{"formula": "NbTiGe", "sg": "Ima2", "xc": "r2SCAN+D3(BJ)", "V/N [A^3/atom]": 16.3}